First-principles data

the Bethe-Salpeter equation (on r²SCAN's bands) predicts that monoclinic P2O5 (C2) (gap: G0W0) has a BSE binding energy of the lowest singlet exciton of 1.409 eV, an energy separation from S_1 to the first bright excitonic state of 0.000 meV, an E(first non-dark singlet) − E(S_1) of 0.000 meV, a total oscillator strength of the lowest bright exciton of 1.40 per nm³, an oscillator strength of the first bright exciton along its strongest polarization direction of 4.2 per nm³ and an energy of the lowest singlet exciton relative to the lowest triplet of 399.4 meV.